Computed values

| crystal | system | functional | remark | electronic energy of the product complex relative to the separated reactants [kJ/mol] |
|---|---|---|---|---|
| Ge-Si bond breaking by NH2O⁻(aq) in SiGe modeled as a Ge(OH)3-SiH3 cluster | plus 3 explicit H2O, etchant conc. 1 M, proceeding associatively | ωB97M-V/SMD//B3LYP-D4 | this method missed its lab check | -99.2 |
| H3PO4-mediated Ge–O cleavage of Ge(OH)3-OSiH3 in water (cluster model for the oxide of SiGe) | plus 6 explicit H2O, etchant conc. 1 M, proceeding associatively | ωB97M-V/SMD//B3LYP-D4 | this method missed its lab check | -47.2 |